{"compound": "bixbyite Sc2O3", "system": "Zr(Sc) defect, Sc site surrounded by 6 O atoms averaging 2.12 Å away, m_tot(q = +1) = 0 μB, m_tot(q = 0) = 1 μB", "method": "hybrid DFT (HSE06)", "remark": "one charge is never the lowest (negative U)", "(+1/0) thermodynamic transition level above the valence band edge [eV]": 5.24, "donor ionization energy (+1/0) [eV]": 0.47}